Relaxed structures from a DFT study of a Ga vacancy near the interface of Al2SiO5 on GaN(0001)

They can include metastable forms and reference structures, such as a clean host or a free molecule. Learned potentials proposed many of the starting structures, and made any amorphous part.

A periodic cell (Al60Ga149H8N150O152Si30, charge +2, net moment 1 μB), relaxed in HSE06:
549
Lattice="11.037 11.47 0 -11.92 11.47 0 0.5053 -0.5656 23.5528" pbc="T T T"
N -4.224 8.56 0.041
N 7.243 8.601 0.049
N 4.132 9.32 0.017
N -8.325 12.373 0.041
N -3.833 16.999 0.041
N 0.467 1.641 0.074
N 2.689 3.931 0.097
N -3.393 5.526 0.088
N -1.178 7.822 0.073
N -10.466 10.126 0.051
N 0.998 10.124 0.071
N -2.082 10.849 0.079
N 9.377 10.842 0.123
N 3.148 12.394 0.054
N 0.033 13.127 0.067
N 2.262 15.43 0.1
N -1.638 19.318 0.093
Ga -7.827 7.53 0.524
Ga 3.58 7.564 0.547
Ga -5.596 9.811 0.548
Ga -3.439 12.181 0.485
Ga 8.023 12.183 0.509
Ga -6.518 12.916 0.48
Ga 4.948 12.953 0.515
Ga -4.345 15.176 0.525
Ga 1.427 5.278 0.644
Ga -1.602 5.986 0.626
N 4.95 6.27 0.56
Ga -4.775 6.796 0.633
Ga 5.874 9.819 0.624
Ga -8.643 10.537 0.594
Ga 2.805 10.577 0.635
Ga -1.229 14.464 0.648
Ga 7.138 15.182 0.554
Ga -7.434 15.893 0.59
Ga 4.075 15.972 0.588
Ga 0.991 16.767 0.643
Ga -2.033 17.464 0.628
Ga -5.145 18.294 0.612
Ga -0.789 2.987 0.652
Ga 0.584 8.323 0.684
Ga -2.535 9.062 0.719
Ga -0.331 11.379 0.726
Ga -9.677 13.624 0.7
Ga 1.801 13.667 0.701
Ga 0.153 19.794 0.672
Ga -0.77 22.824 0.73
Ga -2.993 20.528 0.785
N -3.87 3.722 2.524
N -7.852 7.554 2.526
N -5.617 9.855 2.517
N -3.436 12.14 2.468
N 8.031 12.14 2.499
N -6.513 12.876 2.471
N 4.966 12.895 2.498
N -4.32 15.182 2.489
N -0.786 2.966 2.601
N 1.436 5.283 2.604
N -1.645 6.024 2.582
Ga 4.956 6.266 2.558
N -4.746 6.79 2.588
N 3.577 7.605 2.624
N 0.563 8.322 2.617
N -2.524 9.084 2.636
N 5.87 9.833 2.614
N -8.716 10.597 2.558
N 2.758 10.627 2.588
N -0.339 11.371 2.643
N -9.638 13.631 2.629
N 1.855 13.663 2.624
N -1.224 14.44 2.591
N -7.43 15.877 2.625
N 4.082 15.956 2.558
N 1.001 16.761 2.586
N -2.077 17.496 2.565
N -5.126 18.248 2.625
N 0.117 19.794 2.603
N -3.025 20.529 2.723
N -0.803 22.818 2.652
Ga -6.059 14.652 3.142
Ga 0.514 1.67 3.249
Ga 2.732 3.961 3.201
Ga -0.335 4.751 3.221
Ga -3.429 5.508 3.188
Ga -6.527 6.279 3.171
Ga -1.208 7.804 3.236
Ga -4.314 8.573 3.201
Ga -7.385 9.325 3.171
Ga 4.076 9.359 3.205
Ga -10.47 10.099 3.243
Ga 1.001 10.114 3.248
Ga -2.123 10.884 3.222
Ga -5.186 11.627 3.151
Ga 6.284 11.642 3.192
Ga -8.266 12.37 3.188
Ga 3.206 12.41 3.209
Ga -3.002 13.922 3.167
Ga 8.472 13.922 3.183
Ga 5.402 14.69 3.168
Ga 2.32 15.468 3.199
Ga -0.764 16.229 3.216
Ga 1.453 18.527 3.232
Ga -1.644 19.259 3.248
Ga 1.876 7.05 3.257
Ga 7.124 8.488 3.334
Ga 9.335 10.865 3.252
Ga 0.091 13.168 3.253
Ga -3.844 16.947 3.257
N -2.546 2.449 5.142
N -3.418 5.514 5.147
N -6.519 6.289 5.132
N -7.396 9.347 5.138
N -5.179 11.618 5.118
N -2.976 13.876 5.12
N -6.051 14.65 5.109
N 5.41 14.698 5.128
N -3.745 16.872 5.119
N 0.518 1.669 5.198
N 2.732 3.975 5.169
N -0.317 4.753 5.17
N 1.907 7.05 5.211
N -1.199 7.813 5.184
N -4.308 8.578 5.155
N 4.07 9.413 5.172
N -10.489 10.116 5.19
N 0.994 10.117 5.198
N 9.324 10.829 5.202
N -2.101 10.864 5.169
N 6.289 11.645 5.156
N -8.282 12.391 5.155
N 3.2 12.425 5.168
N 0.112 13.156 5.197
N 2.329 15.462 5.155
N -0.716 16.211 5.155
N 1.444 18.535 5.177
N -1.643 19.285 5.191
N 7.041 8.417 5.452
Ga -4.268 15.209 5.734
Ga -2.092 17.468 5.74
Ga 2.28 2.146 5.816
Ga -0.792 2.971 5.796
Ga -3.87 3.732 5.775
Ga 1.429 5.264 5.827
Ga -1.657 6.026 5.785
Ga -4.761 6.792 5.77
Ga -7.823 7.565 5.794
Ga 0.529 8.357 5.845
Ga -2.551 9.088 5.8
Ga -5.638 9.842 5.787
Ga -8.718 10.6 5.819
Ga 2.722 10.691 5.846
Ga 11.115 11.346 5.837
Ga -0.352 11.386 5.833
Ga -3.421 12.136 5.788
Ga 8.051 12.154 5.82
Ga -6.5 12.85 5.771
Ga 4.957 12.944 5.795
Ga 1.869 13.702 5.816
Ga -1.227 14.446 5.765
Ga -7.451 15.627 5.846
Ga 4.085 15.983 5.774
Ga 1.018 16.742 5.791
Ga 0.125 19.8 5.827
Ga 3.495 7.801 5.909
Ga 8.941 9.026 5.872
Ga 5.795 9.926 5.869
N 6.355 7.322 6.082
N 6.666 7.032 7.443
N -0.775 2.988 7.742
N -3.872 3.743 7.727
N 4.521 4.548 7.687
N -1.642 6.047 7.725
N -4.768 6.808 7.722
N -7.825 7.577 7.739
N -5.647 9.877 7.74
N -3.425 12.17 7.738
N -6.533 12.945 7.714
N 4.936 12.962 7.739
N -1.223 14.459 7.719
N -4.324 15.229 7.692
N 4.066 15.997 7.726
N 1.004 16.76 7.738
N -2.065 17.54 7.695
N 0.1 -0.079 7.798
N 2.317 2.221 7.775
N 1.438 5.29 7.757
N 3.625 7.609 7.766
N 0.565 8.373 7.789
N -2.547 9.102 7.753
N 8.962 9.13 7.797
N 5.804 9.942 7.794
N -8.722 10.626 7.782
N 2.736 10.642 7.803
N -0.355 11.386 7.796
N 8.061 12.176 7.764
N 1.862 13.691 7.783
N 0.139 19.843 7.778
Ga -3.859 17.053 8.14
Ga -3.427 5.545 8.313
Ga 4.955 6.337 8.328
Ga -5.196 11.669 8.345
Ga -0.761 16.24 8.332
Ga 0.528 1.71 8.399
Ga -2.538 2.495 8.389
Ga 2.74 4.02 8.402
Ga -0.335 4.767 8.369
Ga -6.531 6.295 8.4
Ga 1.855 7.069 8.419
Ga -1.214 7.834 8.374
Ga -4.324 8.59 8.371
Ga 7.178 8.705 8.374
Ga -7.4 9.336 8.43
Ga -2.133 10.882 8.423
Ga 9.37 10.906 8.45
Ga 6.277 11.733 8.382
Ga -8.271 12.398 8.407
Ga 3.195 12.427 8.428
Ga 0.078 13.184 8.388
Ga -2.978 13.963 8.352
Ga -6.065 14.72 8.354
Ga 5.382 14.746 8.374
Ga 2.314 15.493 8.393
Ga 1.458 18.54 8.384
Ga -1.62 19.306 8.371
Ga 4.062 9.393 8.479
Ga -10.479 10.147 8.472
Ga 0.977 10.159 8.492
N -3.884 17.071 10.102
N -3.405 5.56 10.235
N -2.527 2.51 10.345
N 2.743 4.027 10.348
N -0.312 4.769 10.31
N 4.946 6.289 10.277
N 1.887 7.072 10.332
N -1.171 7.825 10.306
N -4.337 8.588 10.313
N 7.134 8.598 10.283
N -5.21 11.713 10.265
N 6.27 11.729 10.296
N -2.977 13.99 10.31
N -6.112 14.757 10.279
N 5.371 14.756 10.317
N -0.76 16.24 10.28
N 1.454 18.542 10.313
N -1.611 19.303 10.302
N 0.508 1.71 10.357
N -6.54 6.275 10.356
N -7.404 9.315 10.383
N 4.061 9.326 10.404
N -2.174 10.88 10.395
N 9.31 10.881 10.418
N -8.278 12.405 10.367
N 3.195 12.408 10.392
N 0.059 13.179 10.351
N 2.294 15.492 10.359
N -10.5 10.186 10.481
N 0.972 10.186 10.501
Ga -4.323 15.308 10.79
Ga -2.11 17.522 10.786
Ga 2.292 2.219 10.879
Ga -3.883 3.811 10.866
Ga -1.652 6.053 10.858
Ga -4.762 6.792 10.887
Ga 6.717 6.807 10.852
Ga -5.634 9.905 10.92
Ga 5.841 9.916 10.907
Ga -3.481 12.213 10.949
Ga -6.514 12.955 10.925
Ga 1.837 13.698 10.893
Ga 0.981 16.791 10.943
Ga 0.145 19.806 10.945
Ga -0.777 3.022 10.984
Ga 4.506 4.534 11.009
Ga 1.425 5.314 10.966
Ga 0.571 8.342 10.967
Ga -2.569 9.042 11.004
Ga 8.914 9.037 10.997
Ga -0.445 11.43 11.049
Ga 8.003 12.21 10.985
Ga 4.957 12.967 10.959
Ga -1.224 14.495 10.96
Ga 4.051 15.998 11.046
Ga 0.014 -0.047 11.052
Ga -7.843 7.535 11.108
Ga 3.636 7.539 11.09
Ga -8.665 10.608 11.099
Ga 2.801 10.625 11.138
H -2.413 8.705 12.49
H -2.95 20.131 12.478
O 6.006 10.341 12.616
O -5.487 10.396 12.629
O -4.36 15.333 12.642
O -2.151 17.144 12.629
O -5.09 17.896 12.63
O 2.237 2.108 12.736
O -3.911 3.84 12.711
O -1.692 5.684 12.697
O -4.634 6.413 12.668
O 1.162 5.477 12.85
O 0.949 8.197 12.78
O -3.572 12.583 12.813
O 7.906 12.572 12.848
O -6.461 13.323 12.775
O 5.011 13.306 12.816
O 1.785 13.566 12.752
O 0.721 16.952 12.835
O 0.527 19.679 12.752
O -0.395 0.397 12.894
O -0.369 3.176 12.881
O 4.161 4.19 12.866
O 3.552 7.069 12.852
O -8.199 10.499 12.868
O 3.288 10.493 12.9
O -0.85 11.861 12.894
O -0.818 14.643 12.861
O 3.708 15.641 12.907
O 3.112 18.551 12.88
Al 6.669 13.748 13.434
Al -4.8 13.771 13.383
Al -0.802 16.323 13.446
Al 0.617 1.793 13.504
Al -0.353 4.847 13.494
Al -3.29 5.444 13.507
Al 0.159 13.26 13.513
Al -3.733 16.922 13.458
Al -8.049 13.729 13.576
Al 3.416 13.728 13.608
Al 2.126 6.693 13.761
Al 1.699 18.134 13.78
Al -2.433 11.67 13.879
Al 9.067 11.665 13.891
O -3.348 10.1 14.005
O 8.137 10.109 14.017
Si -5.031 10.087 14.106
Si 6.453 10.087 14.102
Al 6.359 7.059 14.249
Si 0.537 8.839 14.213
Si 0.108 20.309 14.178
Al -5.132 7.051 14.264
Si 4.263 4.794 14.395
O -10.155 10.23 14.438
Si -8.626 10.834 14.363
Si 2.855 10.829 14.397
Si 3.828 16.251 14.435
O -1.431 20.383 14.446
O -0.996 8.894 14.52
O 1.323 10.223 14.451
O -3.36 7.046 14.608
O -5.553 8.652 14.592
O 5.952 8.655 14.626
O -8.454 12.402 14.647
O -3.785 18.518 14.558
O 3.003 12.399 14.677
O 5.544 5.625 14.795
Al 8.837 8.643 14.832
O -3.167 15.96 14.817
O 5.11 17.084 14.829
O -2.707 4.491 14.868
Al -2.665 8.646 14.866
O 2.928 5.524 15.044
O 1.15 7.555 15.09
O -4.812 13.845 15.06
O 6.696 13.878 15.106
O 3.657 14.741 15.129
O -7.84 14.753 15.088
O 2.495 16.986 15.079
O 0.701 19.024 15.071
O 0.783 1.708 15.172
O -5.424 11.16 15.218
O 6.025 11.196 15.157
O 0.314 13.16 15.182
O -0.736 16.727 15.219
O -0.283 5.258 15.269
O -2.234 12.222 15.463
O 9.302 12.209 15.477
O -7.946 10.303 15.814
O 3.545 10.296 15.842
Si -1.71 4.762 16.029
Si -2.16 16.221 15.976
Al 0.088 6.769 16.442
O -2.966 9.215 16.432
O 8.632 9.206 16.419
Al -0.344 18.214 16.419
Al 1.028 0.8 16.553
Al -6.368 11.138 16.642
Al 5.166 11.106 16.645
Al 0.615 12.285 16.575
Si -5.248 13.89 16.554
Si 6.23 13.906 16.592
Al 3.173 13.847 16.711
Al -8.345 13.866 16.673
O -1.378 3.371 16.849
O -6.639 13.002 16.824
O 4.866 12.985 16.832
O -1.828 14.837 16.791
O 1.75 3.503 16.902
Al 2.739 5.041 16.879
O -10.741 10.557 16.877
O 0.767 10.572 16.89
O 1.316 14.965 16.898
Al 2.324 16.484 16.946
O -2.224 17.573 16.91
O -1.783 6.115 16.957
Al -2.454 12.801 17.02
Al 9.044 12.822 17.015
O -5.333 15.357 17.162
O -9.258 12.437 17.267
O 2.239 12.444 17.306
O 6.13 15.345 17.254
O 1.464 6.179 17.41
O -0.316 8.156 17.425
Al -8.871 10.62 17.351
Al 2.657 10.643 17.4
O 1.018 17.639 17.402
O -0.781 19.595 17.404
O 3.897 6.667 17.529
O 6.763 6.817 17.54
O 7.339 13.084 17.548
O -4.165 13.102 17.558
Al -0.226 14.712 17.626
Al 0.231 3.231 17.673
O 3.961 3.898 17.679
O 6.547 10.166 17.739
O 3.435 17.996 17.665
O -4.78 6.753 17.792
Si 8.144 9.702 17.819
O 3.526 15.3 17.756
O -0.181 1.382 17.872
Si -3.337 9.686 17.876
O -4.942 10.143 17.909
O -0.627 12.864 17.861
Si 0.396 9.43 17.995
Si -0.062 20.864 17.972
Al -3.046 6.714 18.24
O 2.029 9.056 18.209
O -7.311 10.762 18.18
O 4.218 10.808 18.212
O -2.532 11.17 18.205
O 8.932 11.181 18.231
Al -3.464 18.225 18.154
O 1.573 20.494 18.161
Si 5.351 6.978 18.264
Al 2.445 7.325 18.404
Al 1.977 18.763 18.439
Si -6.195 6.789 18.526
Al -6.409 15.541 18.487
Al 5.065 15.472 18.617
O -3.006 8.415 18.835
O 8.415 8.441 18.816
O -0.591 15.639 19.045
O -0.147 4.08 19.14
O 5.039 8.306 19.125
Al -6.174 9.863 19.137
Al 5.46 10.061 19.199
O -0.223 10.219 19.225
Al -1.178 11.636 19.249
O -0.673 21.647 19.209
O -2.628 5.291 19.271
O 5.403 5.657 19.32
O -6.64 8.178 19.27
Al 10.317 11.605 19.251
O -3.094 16.817 19.258
Al 7.104 13.175 19.405
Al -4.351 13.369 19.44
O -2.698 14.066 19.392
O -2.31 2.532 19.486
O -5.776 14.387 19.644
Si -2.108 15.611 19.608
O 4.885 16.975 19.57
Si -1.693 4.075 19.658
O 5.75 14.24 19.667
O 2.212 6.909 20.017
O 6.648 11.523 19.982
O 1.649 18.438 20.057
O -4.478 11.796 20.228
O -0.786 0.889 20.902
O -6.011 10.013 20.934
O -1.222 12.404 20.893
Al 5.602 6.009 21.043
O 5.354 9.988 21.079
O -1.718 15.326 21.235
O 1.418 2.556 21.332
O -1.315 3.815 21.289
O 2.382 4.696 21.333
O -2.043 7.214 21.316
O -5.114 7.458 21.322
O 6.36 7.53 21.338
O -10.171 11.094 21.313
O 1.312 11.087 21.337
O -4.2 13.919 21.343
O 0.992 14.039 21.329
O 1.902 16.193 21.325
O -2.504 18.774 21.324
O 2.926 9.011 21.413
O -8.501 9.097 21.361
O -3.376 9.756 21.367
O 8.052 9.857 21.369
O 7.228 13.414 21.362
O -7.34 13.907 21.43
O 4.173 14.065 21.442
Al -2.031 2.138 21.527
Al -5.822 5.846 21.521
O 0.415 6.042 21.487
Si 2.401 6.33 21.503
Al -6.839 8.434 21.526
O 0.253 8.63 21.464
Si -4.611 10.763 21.456
Si 6.753 10.782 21.493
Al -2.457 13.675 21.516
Si 5.804 14.38 21.526
Si -5.774 14.457 21.545
O 6.253 15.924 21.511
O -0.1 17.517 21.514
Si 1.969 17.824 21.506
O 3.609 18.154 21.532
O -0.175 20.114 21.474
Al 0.495 4.208 21.596
O 4.079 6.679 21.61
Al 0.057 15.71 21.615
Al -3.518 8.054 21.691
Al 7.957 8.144 21.7
Al 4.595 8.472 21.662
O -5.712 16.058 21.68
Al 0.827 0.976 21.768
Al 3.066 3.152 21.8
Si -9.928 9.595 21.827
Al 0.395 12.462 21.759
Al 2.62 14.67 21.808
Si -0.564 7.292 21.876
Si 1.521 9.586 21.851
Si -1.021 18.794 21.89
H -2.926 4.976 22.622
H -1.577 10.202 22.615
H -7.874 11.829 22.576
H 3.6 11.83 22.588
H -3.317 16.462 22.576
H 9.879 10.177 22.66
N -4.708 11.093 23.233
N 6.733 11.099 23.28
N -2.002 1.915 23.432
N 2.313 6.511 23.397
N -2.442 13.391 23.409
N -5.619 14.127 23.431
N 5.882 14.142 23.434
N 1.883 17.993 23.386
N 0.224 4.16 23.53
N -5.996 5.7 23.537
N -6.818 8.74 23.478
N -0.217 15.634 23.531
